{"formula": "OH-terminated α-cristobalite SiO2(101) with 4.9 single Si-OH groups per nm²", "case": "band of the umbrella of CH3 bonded to N (4 modes per cell) at the reacting site after the step O-Mo(NMe2)3* → O-MoH(NMe2)2* + MeN=CH2 (earlier: Mo(NMe2)4 binds at O-H and loses NMe2 as HNMe2), supercell cross-section 1.6 nm²", "xc": "rev-vdW-DF2", "remark": "not checked against measurements; the product may have lower forms", "infrared intensity (per cell, field normal to the surface) [km/mol]": 2.1}